compound & symmetry & case & method & remark & effective mass of electrons [m_e] \\
\hline
ordered MgSiSb$_{0.5}$P$_{0.5}$As & C2, no. 5 & - & r2SCAN meta-GGA & - & 0.29 \\
ordered Al$_{0.5}$In$_{0.5}$SiO$_3$ & P312, no. 149 & - & mBJ & - & 0.55 \\
C$_5$H$_3$I$_2$N & Fmm2, no. 42 & under 3 GPa & PBEsol+D3(BJ) & - & 0.68 \\
Mg$_2$CuScS$_4$ & I$\bar{4}$2m, no. 121 & - & optB88-vdW & - & 1.12 \\
CaGa$_4$O$_7$ & C2/c, no. 15 & uniaxial strain ∥ [010]: +1.5%, transverse dimensions constant & GLLB-SC & - & 0.42 \\
ordered PbS$_{0.4}$Se$_{0.2}$Te$_{0.4}$ & I4mm, no. 107 & biaxial ε$_∥$ = +2%, (110) plane & r2SCAN meta-GGA & - & 0.54 \\
BaSrLaRuO6 & F-43m & - & HSE06 hybrid DFT & not the ground state & 0.72 \\
Li$_2$SrSe$_2$ & P$\bar{3}$m1, no. 164 & - & HSE06 hybrid DFT & - & 0.59 \\
BaNb$_2$O$_6$ (barium metaniobate) & Pmma, no. 51 & biaxial ε$_∥$ = -1.6%, (010) plane & GGA-PBEsol & doubtful: the result may have an error that comes from the set-up or the analysis & 0.59 \\
wolframite-type MgWO4 & P2/c & -0.5% biaxial strain in the (001) plane & GGA-PBEsol & - & 2.40 \\
NaAu$_3$HfTe$_4$ & P$\bar{4}$3m, no. 215 & - & HSE06 hybrid DFT & - & 0.17 \\
BeAs2 & P21/c & at 5 GPa & GAM & doubtful & 0.31 \\
ordered PbS$_{0.5}$Te$_{0.5}$ & I$\bar{4}$2d, no. 122 & - & GGA-PBEsol & doubtful & 0.42 \\
XeF$_2$ (xenon(II) fluoride) & I4/mmm, no. 139 & - & mBEEF & - & 1.66 \\
ordered Cs$_{0.75}$Na$_{0.25}$Te & Immm, no. 71 & - & SCAN+rVV10 & - & 0.28 \\
PbAg$_2$GeO$_4$ & I222, no. 23 & under 4 GPa & GGA-PBEsol & - & 0.74 \\
KMgIrCl$_6$ & P312, no. 149 & - & optB88-vdW & doubtful & 6.01 \\
CO$_2$ (carbon dioxide) & P4$_2$/mnm, no. 136 & - & DFT-LDA & - & 0.87 \\
CuAgCdSiSe2Te2 & Ama2 & - & r2SCAN meta-GGA & - & 0.10 \\
C$_8$H$_{20}$AuF$_6$N$_4$P & C2/m, no. 12 & under 2 GPa & rVV10 & doubtful & 1.62 \\
C4H12F4O2Te2Pb2 & P-1 & at 4.5 GPa & SG4 & - & 0.76 \\
Zn2Si2P3Sb & C2 & - & r2SCAN meta-GGA & - & 0.30 \\
Be$_8$CoIrAl$_2$ & P$\bar{4}$m2, no. 115 & - & mBJ & doubtful & 0.39 \\
PbTl2Se2O8 & R-3m & - & DFT-LDA & doubtful & 0.73 \\